Calculated properties

compound; system; functional; remark; surface stress along the cell's 5.22 Å edge (positive if tensile) [N/m]; surface stress perpendicular to the cell's 5.22 Å edge (positive if tensile) [N/m]; magnitude of the shear surface stress along the cell's 5.22 Å edge [N/m]
unsupported 12-cation-layer (011) slab cleaved from ferroelectric o-HfO2 (Pca21); P ∥ c, OH⁻(ads) on the P+ face and H⁺(ads) on the P− face, 1 of each per 37 Å² cell; r²SCAN+rVV10; not checked against measurements; -0.14; 4.18; 0.11